Calculated properties

Crystal, Symmetry, Case, Method, D(E) averaged from about 0.4 eV below to about 0.4 eV above EF [states/eV per atom]
SrY2Al9, R-3m, "neutral Sr vacancy defect (Vac_Sr), calculated in a cell of 48 atoms", DFT (LDA), 0.447
Ag4Sn2Se5, P-1, "Se-site P (P_Se) (next to 6 Sn), site fraction 1/15", DFT (LDA), 0.466